First-principles data

With DFT (PBEsol), we obtain for Sb replacing Ta in γ′-TaCo3 (1-in-8 replacement) a substitution energy of 1.4 eV.
Calculations on S substituting for Se in Al2GeSe (I-42d) (1 in 10) with r2SCAN meta-GGA yield a lattice parameter along the a axis of 5.702 Å, a lattice constant c of 11.54 Å, an average nearest-neighbor distance at the 4-coordinate dopant site of 2.451 Å and a change in average atomic volume of -0.794 %.
Calculations on Hg replacing Tl in cubic NaTl2AlF6 (sodium thallium aluminum fluoride) (Fm-3m) (1-in-8 replacement) with DFT (PBEsol) yield a substitution energy of 2.5 eV.
Calculations on La2Zn5Al3 (P-4m2) with N12 yield an average DOS within approximately ±0.4 eV of the Fermi level of 0.469 states/eV per atom.